DFT results

Calculations on a substitutional Lu impurity at the Ca site in half-Heusler AuBiCa (1 out of 8) with DFT (PBEsol) yield an average DOS within approximately ±0.4 eV of the Fermi level of 0.239 states/eV per atom.
Calculations on a (010)-oriented AsCrPd surface (Pnma) (7.5 Å thick film) with DFT (r2SCAN) yield a WF of 4.62 eV.
Calculations on AuBaCoP (P4/nmm) with DFT (PBEsol) yield a S-wave velocity of the polycrystalline material of 1.984 km s⁻¹ and a Debye temperature (elastic) of 240.9 K.
Calculations on a neutral Zr vacancy defect (3-fold site) in C$_{2}$SnZr$_{3}$ MAX phase (pure-element reservoirs, 36-atom supercell) with DFT (r2SCAN) yield a formation energy of 4.96 eV.
With HLE17, we obtain for a neutral Mg vacancy defect (site 3 of 3) in CaMg$_{6}$O$_{8}$Zn (P4/mmm) (supercell size: 32 atoms) (remark: doubtful) a net magnetic moment of the simulation cell (spin only) of 2 μB.
With mBEEF, we obtain for CaRhN (P42/mmc) an average DOS within approximately ±0.4 eV of the Fermi level of 0.396 states/eV per atom.
With MACE-MPA-0 (machine-learned potential), we obtain for Ag$_{2}$Mg$_{2}$Sn$_{2}$Sr (R$\bar{3}$m) a compression modulus of 38 GPa.
With hybrid DFT (HSE06), we obtain for a substitutional Au impurity at the Pt site in half-Heusler LuPtSb (F$\bar{4}$3m) (1 out of 8) a computed maximum gap around the Fermi energy of 0.220 eV and a computed electronic gap between occupied and empty levels of 0.000 eV.
Calculations on a substitutional Hf impurity at the Zr site in GaRhRuZr (F$\bar{4}$3m) (1 out of 8) with DFT (r2SCAN) yield an energy of substitution of -0.17 eV.
With DFT (r2SCAN), we obtain for the (110) surface of NbW4Mo5 (P4/mmm) (8.9 Å film) a mean nearest-neighbour (NN) spacing of 2.660 Å, a film thickness measured between the outermost atomic centers of 6.766 Å and a minimum atomic pair distance r$_{min}$ of 2.627 Å.
Calculations on Ni$_{9}$TiYZr (R3m) with SevenNet-l3i5 (machine-learned potential) yield a G$_{H}$ of 59.03 GPa, a Hill-averaged Young's modulus of 159.0 GPa, a highest phonon frequency at q = 0 for the cell used in the calculation of 344.1 cm^-1, a mixing energy relative to YZr$_{2}$Ni$_{9}$ and YTi$_{2}$Ni$_{9}$ in the R$\bar{3}$m structure of 4.797 meV atom⁻¹, a VRH Poisson's ratio of 0.347 and an aggregate compressional wave velocity V$_{P}$ of 5.668 km s⁻¹.
Calculations on Pb substituting for As in TaAs (I41md) (1 in 18) with SCAN+rVV10 (remark: doubtful: it includes the strain energy of another functional's geometry) yield an energy of substitution of 3.13 eV.
Calculations on CsRbTe$_{3}$ (Cmc2$_{1}$) with DFT (PBEsol) yield a formation energy from the elements of -0.73 eV per atom.
With DFT (r2SCAN), we obtain for a substitutional C impurity at the N site (next to 4 Hf and 2 Zr) in Hf$_{2}$N$_{5}$NbZr$_{2}$ (I4mm) (1 out of 25) an a of 3.199 Å, a c lattice constant of 22.77 Å, an average bond length at the dopant site (6 nearest neighbors) of 2.261 Å and a relative change in volume per atom of 0.317 %.
Calculations on a neutral Cu-on-Sn antisite defect (site 1 of 2) in Au$_{4}$CuSn$_{3}$ (P$\bar{6}$m2) (pure-element reservoirs, 32-atom supercell) with r2SCAN+SOC (remark: doubtful: it includes the strain energy of another functional's geometry) yield a formation energy of 1.05 eV.
Calculations on a substitutional Br impurity at the Se site in Hf$_{2}$S$_{5}$SeSn (P3m1) (1 out of 4) with r2SCAN+D3(BJ) yield an energy of substitution of -0.06 eV.
With r2SCAN+D3(BJ), we obtain for Zr2Se3Te (Cm) a mean atomic volume of 27.1 Å^3/atom.
Calculations on BaSrTl4O4 (P2/m) with DFT (LDA) yield a computed band gap of 1.31 eV.
Calculations on a substitutional Ba impurity at the La site in La$_{2}$O$_{4}$Sr (Cmcm) (dopant: Ba, 12.5%) with DFT (PBEsol) yield a computed maximum gap around the Fermi energy of 2.632 eV and a computed electronic gap between occupied and empty levels of 0.000 eV.
Calculations on the (10-10) surface of PdAuIn2 (P-3m1) (3.6 Å film) with DFT (PBEsol) yield a surface energy of 0.86 J/m^2.
With vdW-DF3-opt1, we obtain for a substitutional Se impurity at the In site in GaInO$_{4}$Zn (R3m) (1 out of 4) a computed maximum gap around the Fermi energy of 1.655 eV and a computed electronic gap between occupied and empty levels of 0.000 eV. Experimentally, undoped GaInO4Zn (R-3m) has a band gap of 3.5 eV (single crystal).
With DFT (LDA), we obtain for V3CrPt4 (I4/mmm) a formation energy from the elements of -0.49 eV per atom.
With DFT (PBEsol), we obtain for In$_{5}$N$_{3}$P$_{2}$ (R3m) a formation energy from the elements of 0.08 eV per atom.
With DFT (PBEsol), we obtain for Al$_{2}$Y$_{3}$Zn$_{9}$ (C2/m) an average DOS within approximately ±0.4 eV of the Fermi level of 0.455 states/eV per atom.